{"compound": "Sn2Mo3O8", "space_group": "R3m", "method": "HSE06 hybrid DFT", "computed band gap [eV]": 2.10}
{"compound": "AgZn2AlTe4", "space_group": "I-42m", "method": "HSE06 hybrid DFT", "computed band gap [eV]": 2.08}
{"compound": "Cu2CdGeO4", "space_group": "I-42m", "method": "HSE06 hybrid DFT", "computed band gap [eV]": 0.00}
{"compound": "Mg38GeO40", "space_group": "P1", "method": "HSE06 hybrid DFT", "computed band gap [eV]": 6.08}